{"compound": "am-InGaZnO4", "system": "O atom (bonded to 2 In and 2 Zn; 3.44 Å from the defect) at interstitial H (charge +1; as a hydroxyl; nearest metals Zn at 2.4 Å, In at 2.7 Å, In at 2.9 Å, Zn at 2.9 Å and In at 2.9 Å)", "method": "DFT (r2SCAN)", "remark": "such values missed their lab check; a learned potential made the glass; includes a lasting rearrangement of the glass", "¹⁷O NMR quadrupolar coupling parameter C_Q [MHz]": -2.53, "EFG tensor asymmetry": 0.26}